* the reaction RuH* → Ru* + H* on Ru/Si-terminated CsCl-type RuSi(110): harmonic transition-state theory on rev-vdW-DF2 (remark: this method missed its lab check on barriers) log10 of the forward rate coefficient in s⁻¹ at 200 °C 8.7, log10 of the forward rate coefficient in s⁻¹ at 300 °C 9.4, log10 of the forward rate coefficient in s⁻¹ at 400 °C 10.0, log10 of the reverse rate coefficient in s⁻¹ per surface site at 300 °C, for unit coverages of the reacting species 11.3
* silanol-terminated SiO2(101) in the α-cristobalite structure, αOH = 4.9 OH/nm² (single silanols only), reaction O-H* + Ta(NMe2)5 → O-Ta(NMe2)4* + HNMe2 (first ligand exchange), 1.63 nm² supercell: RPBE//r2SCAN+rVV10 (remark: r2SCAN+rVV10 missed its lab check on barriers; a lower path may exist; the saddle may be that of another motion) Ea from an intermediate 0.60 eV, transition-state energy relative to the separated reactants 0.62 eV, reverse activation energy from the adsorbed products 0.09 eV, ΔE‡_overall, largest rise from any state to a subsequent one, desorption step included 0.98 eV
* zinc blende boron nitride, Cu interstitial, in the q = -1 charge state: hybrid DFT (HSE06) (remark: from a small supercell, whose images affect the defect strongly) on-site force constant of Cu along the softest direction 21.9 eV/Å², on-site force constant of Cu along the intermediate principal axis 24.3 eV/Å², on-site force constant of Cu along the stiffest direction 44.3 eV/Å²
* aqueous [Cu(C2HO4)(H2O)2], roughly seesaw, singlet, ligand bound by 2 carboxyl O, protonated at carboxyl O; ligand, in any protonation state: oxalate: B3LYP-D4/C-PCM with 12 explicit outer waters mean copper–carboxyl oxygen bond length 2.264 Å, average Cu–OH₂ bond length 2.113 Å, total number of HBs donated to the outer solvating waters 4, total number of HBs accepted from the outer solvating waters 4
* CCHC(CHC)CHC adsorbate on Ni(111): r2SCAN+rVV10//rev-vdW-DF2 (remark: the same calculation in rev-vdW-DF2 missed its lab check) formation energy w.r.t. CH4(g) + H2(g) 9.72 eV
* reaction Cu(hfac)2* → Cu(hfac)* + hfac* on Al-terminated θ-CuAl2(001) precovered with 0.5 hfac per nm², 1.83 nm² cell, hfac: hexafluoroacetylacetonate: RPBE//rev-vdW-DF2 (remark: the surface itself rearranges; no saddle was found on the path; the top lies below the separated reactants or products) apparent activation energy along the proposed path, relative to the reactant in the gas phase -2.76 eV, change in peak energy of the proposed reaction pathway from the clean surface, both referenced to the gas phase 0.23 eV
* Ta5Ge3 in I4/mcm, r²SCAN geometry: DFT-PBEsol vF (Fermi-surface average) 3.19 ×10⁵ m/s
* Si(100)-p(2×2) (clean, buckled dimers), surface Si atom (bonded to 3 Si, and to N of the adsorbate; 0.3 Å below the adsorbate-free surface's top heavy atom) beside intact adsorbed NMe3, at a coverage of 0.85/nm²: r2SCAN+rVV10 minimum bond distance r_min(Si–Si) 2.38 Å, largest bond length d(Si–Si) 2.42 Å, Si(surface)-N(adsorbate) bond distance 1.98 Å
* amorphous InGaZnO4 of low density (4.75 g/cm³), O atom (neighbours Zn at 2.00 Å (which has 4 O), In at 2.03 Å (6 O), In at 2.09 Å (5 O); 3.78 Å from the defect) at an O vacancy (charge 0; the missing O was bonded to 3 In; nearest metals In at 1.9 Å, In at 2.1 Å, In at 2.4 Å, Ga at 3.3 Å and Ga at 3.6 Å), 1 eV broadening, energy scale calibrated to ZnO's measured peak: LAK with a full core hole on r2SCAN geometries (remark: such values missed their lab check; a learned potential made the glass) photon energy at which the O K-edge absorption cross section first reaches 0.25 Mb 531.01 eV, O K-edge XAS centroid (528–548 eV) 538.25 eV, O K-edge XAS peak position (1st of 3 peaks) 534.8 eV, O K-edge XAS peak position (peak 2 of 3) 538.5 eV, energy of the 3rd of 3 absorption maxima at the oxygen K edge 545.8 eV
* displacement of one H2O from [Fe(H2O)6]²⁺(aq) by C6H4N3⁻(aq) to form [Fe(C6H4N3)(H2O)5]⁺(aq), ligand, in any protonation state: benzotriazole: r2SCAN-D4/SMD//B3LYP-D4 with no outer waters (remark: the same calculation in ωB97M-V/SMD missed its lab check; the method's mean absolute error on like measurements is 8.8 log units) lg K for complex formation at 25 °C 7.7
* HfBr4 adsorbed on diamond(100)-(2×1) with one H on each dimer atom, coverage 0.99 × 10¹⁴ cm⁻², molecular state: r2SCAN+rVV10 adsorption-induced deformation energy of the surface 0.00 eV, deformation energy of the adsorbate 0.00 eV, interaction energy between the deformed adsorbate and the deformed surface -0.44 eV, ΔEc,nl on adsorption (nonlocal dispersion term) -0.37 eV, zero-point vibrational energy difference upon adsorption 0.01 eV, highest harmonic ν̃ of the adsorbate 277 1/cm
* clean (10-10) surface of GaN, reaction C3H8(g) → CH(CH3)2* + H* (dissociative adsorption; CH(CH3)2 goes to the Ga atom and H to the N atom) at two bonded surface atoms (bare Ga and bare N), 1.32 nm² supercell: HSE06-D3(BJ)//r2SCAN+rVV10 (remark: not checked against measurements) ΔE_ads before reaction (negative if bound) -0.58 eV, energy of reaction, from isolated reactants to product -1.87 eV